Simulation summary

PBEsol run on B2NP [R3m], uniaxial [0001] strain of +2.4% (remark: without LO-TO splitting) finished: highest zone-center phonon = 928 cm⁻¹
MACE-MPA-0+D3(BJ) (machine-learned potential) run on KBaTiNbO6 [F-43m] (remark: without LO-TO splitting) finished: highest zone-center phonon = 816 cm⁻¹
rev-vdW-DF2 run on AlPS4 [P-42c], (001) plane strained biaxially by +2% (remark: without LO-TO splitting) finished: highest zone-center phonon = 559 cm⁻¹
PET-OMat-S (machine-learned potential) run on ordered BaZr0.5Ti0.5O3 [Fm-3m], (001) plane strained biaxially by +1% (remark: without LO-TO splitting) finished: highest zone-center phonon = 731 cm⁻¹
MACE-MPA-0 (machine-learned potential) run on Sr2ZrRuO6 [Pmm2] (remark: without LO-TO splitting) finished: highest zone-center phonon = 713 cm⁻¹
PBEsol run on Al2PSb [P3m1], -3% uniaxial strain along [11-20] (remark: without LO-TO splitting) finished: highest zone-center phonon = 414 cm⁻¹
r2SCAN run on rock-salt TlBr [Fm-3m] (remark: without LO-TO splitting) finished: highest zone-center phonon = 56 cm⁻¹; vs measured: TlBr (Pm-3m): zone-centre TO phonon 43 cm⁻¹ (table mostly at 300 K)
PBEsol run on AlNi [R-3m], +4.5% biaxial strain in the (0001) plane, other dimensions held (remark: without LO-TO splitting) finished: highest zone-center phonon = 313 cm⁻¹